At the DFT-PBEsol level, TiBiRu2O6 [No. 146] shows a net magnetization of 0.10 μ_B/atom.

At the rev-vdW-DF2 level, a 2D slab of CuSn3O4 [No. 107] (1 layer thick) shows a net magnetization of 0.06 μ_B/atom.

According to r²SCAN+D3(BJ), a 2D slab of GeCrTe3 [No. 148] (2-layer-thick film) has a net magnetization of 0.60 μ_B/atom.

According to rSCAN, alpha-MnSO4 has a net magnetization of 0.83 μ_B/atom.

According to DFT (LDA), the LiMnPO4(100) surface [No. 82] (4.8 Å slab) has a net magnetization of 0.71 μ_B/atom.

At the DFT-PBE level, Li4SbVO6 [No. 5] shows a net magnetization of 0.17 μ_B/atom.

According to DFT-PBEsol, tetragonal Mn2As [No. 129] has a net magnetization of 1.67 μ_B/atom.

At the PW91 level, the TiVO4(100) surface [No. 65] (13.0 Å slab) shows a net magnetization of 0.17 μ_B/atom.